DFT results

Within rev-vdW-DF2, Bi2Sb2C3H6Te5Cl2 in P1 is found to have a formation energy of -0.3 eV per atom.
Within r²SCAN, Pd4Zn2As in P4/mmm is found to have a formation energy of -0.4 eV per atom.
Within HSE06, CuPdO2 in Pmmm is found to have a formation energy of -0.6 eV per atom.
Within r²SCAN, CoBO3 in Ama2 is found to have a formation energy of -1.8 eV per atom.
VCrGa2 in Fm-3m was studied in r²SCAN, where its formation energy equals -0.2 eV per atom.
Within r²SCAN, Ti2VW in F-43m is found to have a formation energy of 0.0 eV per atom.
Within r2SCAN+U, BeCr2O4 in Fd-3m is found to have a formation energy of -2.5 eV per atom.
Within r2SCAN+rVV10, LiCaGa2 in Cmcm is found to have a formation energy of -0.4 eV per atom.